DFT results

compound, symmetry, case, functional, result
rhombohedral Ge₂SiC, R3̄m, -, LDA, average DOS within approximately ±0.2 eV of the Fermi level 0.198 states/eV per atom
orthorhombic Ni₂AgCu₅, Pmm2, "-3% strain along [100], no Poisson relaxation", GGA-PBEsol, average DOS within approximately ±0.2 eV of the Fermi level 0.491 states/eV per atom; E(ε) − E(0) 9.995 meV per atom; applied uniaxial stress (σ > 0 for tension) -9.619 GPa
orthorhombic Ga₃PAs₂, Immm, -, r²SCAN, average DOS within approximately ±0.2 eV of the Fermi level 0.495 states/eV per atom
hexagonal FePtSi, P6₃/mmc, with the lattice vectors of FeNiSi, GGA-PBEsol, average DOS within approximately ±0.2 eV of the Fermi level 0.875 states/eV per atom; spin polarisation near the Fermi level -23.76 %; elastic stiffness c11 476.1 GPa; elastic stiffness c12 685.8 GPa; elastic stiffness c13 318.8 GPa; elastic stiffness c33 742.7 GPa
Hf5Se3S, Cm, -, LDA, average DOS within approximately ±0.2 eV of the Fermi level 0.474 states/eV per atom
orthorhombic SnCdSeTe, Pmmm, at 2 gigapascals, GGA-PBEsol, average DOS within approximately ±0.2 eV of the Fermi level 0.216 states/eV per atom
trigonal Pt₃S₂Se₂Te₂, P3m1, -, r2SCAN+D3(BJ), average DOS within approximately ±0.2 eV of the Fermi level 0.344 states/eV per atom
MgCd2SnSe4, Imm2, -, r2SCAN+rVV10, average DOS within approximately ±0.2 eV of the Fermi level 0.089 states/eV per atom